Within r²SCAN, Pt2S3 (C2/m) is found to have an average DOS within approximately ±0.4 eV of the Fermi level of 0.223 states/eV per atom.
Nb_Mo in CrMoBa₂O₆ (Fm3̄m, no. 225) (site fraction 1/4) was studied in WC, where its average DOS within approximately ±0.4 eV of the Fermi level equals 0.217 states/eV per atom, its spin polarisation of the electronic states near the Fermi level equals -76.11 %, its net spin magnetic moment per cell equals 9 μ_B and its largest single-site spin moment (m_max) equals 2.435 μ_B.
Au substituting for Ag in LaAg3Al2 (P6/mmm) (5.56% Au) was studied in GGA-PBEsol, where its average DOS within approximately ±0.4 eV of the Fermi level equals 0.572 states/eV per atom.
Within rVV10, VNi2Te3 (P21/m) is found to have an average DOS within approximately ±0.4 eV of the Fermi level of 0.706 states/eV per atom, a modulus of rigidity (Hill average) of 19.20 GPa, an aggregate Young's modulus Y (VRH) of 49.47 GPa and a Poisson's ratio (Hill) of 0.288.
P substituting for C (next to 6 Ti) in ZrTi3C2 (P-3m1) (1 in 12) was studied in HSE06, where its average DOS within approximately ±0.4 eV of the Fermi level equals 0.465 states/eV per atom.
Within r²SCAN, Va_Al⁰ in Al₂CoLaMg (P4/mmm, no. 123) (cell size N_atoms = 30) is found to have an average DOS within approximately ±0.4 eV of the Fermi level of 0.496 states/eV per atom.
Ru_Rh (next to 8 Ti) in Rh₂MoTi₃ (P3̄m1, no. 164) (site fraction 1/12) was studied in GGA-PBEsol, where its average DOS within approximately ±0.4 eV of the Fermi level equals 0.483 states/eV per atom.
Within GGA-PBEsol, MgY2Zn2Cd2 (C2/m) is found to have an average DOS within approximately ±0.4 eV of the Fermi level of 0.593 states/eV per atom, a modulus of rigidity (Hill average) of 29.27 GPa, an aggregate Young's modulus Y (VRH) of 76.53 GPa, a maximum phonon frequency at Γ (simulation cell) of 274.3 cm^-1, an enthalpy of mixing ΔH_mix from the C2/m end members MgY₂Zn₄ and MgY₂Cd₄ of -2.381 meV atom⁻¹ and a Poisson's ratio (Hill) of 0.307.
Pb_In in InAg₂Au (P4/mmm, no. 123) (site fraction 1/8) was studied in HSE06, where its average DOS within approximately ±0.4 eV of the Fermi level equals 0.276 states/eV per atom.
Within r²SCAN, Zn_Pd (next to 6 Ag, 2 In and 3 Ni) in In₂AgNiPd (P3m1, no. 156) (site fraction 1/6) is found to have an average DOS within approximately ±0.4 eV of the Fermi level of 0.456 states/eV per atom.
Co_Ga⁰ in GaCo₃Mn₂ (P3̄m1, no. 164) (cell size N_atoms = 36) was studied in HSE06, where its average DOS within approximately ±0.4 eV of the Fermi level equals 0.352 states/eV per atom, its spin polarisation of the electronic states near the Fermi level equals -21.42 %, its net spin magnetic moment per cell equals 69.52 μ_B and its largest single-site spin moment (m_max) equals 3.516 μ_B.
Within GGA-PBEsol, a neutral Ga vacancy (6-fold site) in Y2Pd2Ga3 (C2/m) (28-atom cell) is found to have an average DOS within approximately ±0.4 eV of the Fermi level of 0.600 states/eV per atom.
Within HSE06, platinum dibismuthide (PtBi₂) (P3̄m1, no. 164) is found to have an average DOS within approximately ±0.4 eV of the Fermi level of 0.477 states/eV per atom.
PdCuZn2 (P4/mmm) was studied in LDA, where its average DOS within approximately ±0.4 eV of the Fermi level equals 0.332 states/eV per atom.
WMoP₂O₈F₂ (P1̄, no. 2) was studied in r²SCAN, where its average DOS within approximately ±0.4 eV of the Fermi level equals 0.210 states/eV per atom, its spin polarisation of the electronic states near the Fermi level equals -28.51 % and its largest single-site spin moment (m_max) equals 2.118 μ_B.
Within r²SCAN, InCu₂Se₂S (Cc, no. 9) is found to have an average DOS within approximately ±0.4 eV of the Fermi level of 0.483 states/eV per atom.
Within LDA, N_C (next to 3 Nb and 2 Ta) in ordered Ta₀.₅Nb₀.₅C (P6̄m2, no. 187) (site fraction 1/16) (remark: doubtful) is found to have an average DOS within approximately ±0.4 eV of the Fermi level of 0.401 states/eV per atom.
Sn_Ti⁰ in Zr₃TiC₂Sn₂ (P3m1, no. 156) (cell size N_atoms = 32) was studied in LDA, where its average DOS within approximately ±0.4 eV of the Fermi level equals 0.426 states/eV per atom.
Within mBEEF, Bi₂NiAu (P3̄m1, no. 164) is found to have an average DOS within approximately ±0.4 eV of the Fermi level of 0.484 states/eV per atom.
Within HSE06, vanadium at the Ta position (10-fold site) in Ni₃Ta₂ (P4/nmm, no. 129) (site fraction 1/16) is found to have an average DOS within approximately ±0.4 eV of the Fermi level of 0.333 states/eV per atom.
Ta_Ti in L21 SnNi₂Ti (site fraction 1/8) was studied in HSE06, where its average DOS within approximately ±0.4 eV of the Fermi level equals 0.357 states/eV per atom.
Within GGA-PBEsol, a 2D sheet of Mo₃Ta₃S₅NSe₆ (middle impurity pair) (remark: doubtful: the cells may differ in a second way, such as a distortion that only some of them made, so their differences needn't come from the stated change) is found to have an average DOS within approximately ±0.4 eV of the Fermi level of 0.505 states/eV per atom.
Within r2SCAN+SOC, Pb_Sn in SnGe₁₁ (C222, no. 21) (site fraction 1/4) is found to have an average DOS within approximately ±0.4 eV of the Fermi level of 0.029 states/eV per atom.
Within mBEEF, L12 Cu₃Pd (Pm3̄m, no. 221) is found to have an average DOS within approximately ±0.4 eV of the Fermi level of 0.370 states/eV per atom.
Va_Ta⁰ in TaTi₄C₄ (I4/m, no. 87) (cell size N_atoms = 36) was studied in HSE06, where its average DOS within approximately ±0.4 eV of the Fermi level equals 0.266 states/eV per atom.
Si_Ge in Al₃Au₄Sr₂Ge (P4̄m2, no. 115) (site fraction 1/4) was studied in HSE06, where its average DOS within approximately ±0.4 eV of the Fermi level equals 0.346 states/eV per atom.
Within rev-vdW-DF2, Pt2Si3 (P63/mmc) is found to have an average DOS within approximately ±0.4 eV of the Fermi level of 0.270 states/eV per atom.
Va_N⁰ (next to 3 Hf and 3 Nb) in NbHfN₂ (P6̄m2, no. 187) (cell size N_atoms = 48) was studied in GGA-PBEsol, where its average DOS within approximately ±0.4 eV of the Fermi level equals 0.323 states/eV per atom.
Within WC, CuAg₂NiO₄ (P2/m, no. 10) is found to have an average DOS within approximately ±0.4 eV of the Fermi level of 0.660 states/eV per atom, a spin polarisation of the electronic states near the Fermi level of 11.33 % and a largest single-site spin moment (m_max) of 0.291 μ_B.
Within rev-vdW-DF2, Co₃V (Pm3̄m, no. 221) is found to have an average DOS within approximately ±0.4 eV of the Fermi level of 1.013 states/eV per atom.
Within HSE06, Se_N (site 1 of 7) in NbTi₅ZrN₇ (Cm, no. 8) (site fraction 1/21) is found to have an average DOS within approximately ±0.4 eV of the Fermi level of 0.304 states/eV per atom.
Na_Si (site 2 of 2) in dipalladium silicide (Pd₂Si) (P31m, no. 157) (site fraction 1/9) was studied in rMGGAC, where its average DOS within approximately ±0.4 eV of the Fermi level equals 0.287 states/eV per atom.